Calculated properties

formula & case & method & remark & energy per metal atom referenced to the bulk phase of the metal [eV] & E$_{bind}$ per atom, free-atom reference (positive = stable) [eV] \\
\hline
a 2-atom Re cluster on Si(100)-(2×1), with one H on each dimer atom & lowest form found, including any reaction with the surface & rev-vdW-DF2 & the same calculation in r2SCAN+rVV10 missed its lab check; it reacts with the surface, and a lower structure may well be missing & 2.44 & 5.65 \\